W3S4Se2 in Cm, ultrathin sheet, 2 layers; PBE+D3(BJ) (remark: doubtful); electron affinity 4.43 eV
chalcopyrite CuGaSe2 in I-42d, (110) surface, 4.0 Å film; DFT (LDA); electron affinity 3.92 eV; vs experimental value: CuGaSe2 (I-42d): electron affinity 4 eV